Computed values

La2 O5 Pd2 in P42/m, no. 84 by r2SCAN + spin-orbit coupling (remark: The undoped crystal's own electrons and holes change the coefficient by 10 μV/K or more up to 10¹⁸ per cm³ at 900 K, and the second set's often at heavier doping and lower temperature too. Those values hang on the gap, and on giving electrons and holes the same relaxation time. r2SCAN usually makes a gap too narrow. HSE06 gives these bands a gap of 2.84 eV; The holes are so heavy that they may hop rather than move in bands, which the calculation assumes) -> undoped conductivity over relaxation time (a, 900 K) 0.00080 ×10¹⁸ per Ω m s, undoped conductivity over relaxation time (c, 900 K) 0.0021 ×10¹⁸ per Ω m s
Ag3 Ga3 Se8 Si1 in P-4, no. 81 by r2SCAN + spin-orbit coupling -> undoped conductivity over relaxation time (a, 900 K) 0.0010 ×10¹⁸ per Ω m s, undoped conductivity over relaxation time (c, 900 K) 0.00079 ×10¹⁸ per Ω m s
Sr2ZnSbP in P21/m by r2SCAN + spin-orbit coupling (remark: The undoped crystal's own electrons and holes change the coefficient by 10 μV/K or more up to 10¹⁸ per cm³ at 900 K, and the second set's often at heavier doping and lower temperature too. Those values hang on the gap, and on giving electrons and holes the same relaxation time. r2SCAN usually makes a gap too narrow. HSE06 gives these bands a gap of 0.97 eV) -> undoped conductivity over relaxation time (best conducting, 600 K) 0.023 ×10¹⁸ per Ω m s, undoped conductivity over relaxation time (best conducting, 900 K) 0.35 ×10¹⁸ per Ω m s, undoped conductivity over relaxation time (second, 600 K) 0.0057 ×10¹⁸ per Ω m s, undoped conductivity over relaxation time (second, 900 K) 0.085 ×10¹⁸ per Ω m s, undoped conductivity over relaxation time (third, 600 K) 0.0048 ×10¹⁸ per Ω m s, undoped conductivity over relaxation time (third, 900 K) 0.068 ×10¹⁸ per Ω m s
Al1 In1 Se3 Te1 Zn1 in P1, no. 1 by r2SCAN + spin-orbit coupling -> undoped conductivity over relaxation time (900 K) 0.00013 ×10¹⁸ per Ω m s
ordered Ca2Ge0.5Si0.5 in R-3m, no. 166 by r2SCAN + spin-orbit coupling (remark: The undoped crystal's own electrons and holes change the coefficient by 10 μV/K or more up to 10¹⁹ per cm³ at 600 K and up to 10²⁰ at 900 K, and the second set's often at heavier doping and lower temperature too. Those values, of which some even have their sign reversed, hang on the gap, and on giving electrons and holes the same relaxation time. r2SCAN usually makes a gap too narrow. HSE06 gives these bands a gap of 0.99 eV) -> undoped conductivity over relaxation time (600 K) 0.017 ×10¹⁸ per Ω m s, undoped conductivity over relaxation time (900 K) 0.34 ×10¹⁸ per Ω m s
orthorhombic PdS2 in Pbca by HSE06 + spin-orbit coupling -> undoped conductivity over relaxation time (600 K) 0.0024 ×10¹⁸ per Ω m s, undoped conductivity over relaxation time (900 K) 0.066 ×10¹⁸ per Ω m s
Ge3AsP2 in C2/m by r2SCAN + spin-orbit coupling (remark: The undoped crystal's own electrons and holes change the coefficient by 10 μV/K or more up to 10¹⁹ per cm³ at 900 K, and the second set's often at heavier doping and lower temperature too. Those values hang on the gap, and on giving electrons and holes the same relaxation time. r2SCAN usually makes a gap too narrow. HSE06 gives these bands a gap of 1.07 eV) -> undoped conductivity over relaxation time (best conducting, 600 K) 0.0085 ×10¹⁸ per Ω m s, undoped conductivity over relaxation time (best conducting, 900 K) 0.18 ×10¹⁸ per Ω m s, undoped conductivity over relaxation time (second, 600 K) 0.0049 ×10¹⁸ per Ω m s, undoped conductivity over relaxation time (second, 900 K) 0.12 ×10¹⁸ per Ω m s, undoped conductivity over relaxation time (third, 600 K) 0.0039 ×10¹⁸ per Ω m s, undoped conductivity over relaxation time (third, 900 K) 0.071 ×10¹⁸ per Ω m s
MoO3 in Cmcm by r2SCAN + spin-orbit coupling -> undoped conductivity over relaxation time (a, 900 K) 0.00016 ×10¹⁸ per Ω m s, undoped conductivity over relaxation time (b, 900 K) 0.00017 ×10¹⁸ per Ω m s, undoped conductivity over relaxation time (c, 900 K) 0.00044 ×10¹⁸ per Ω m s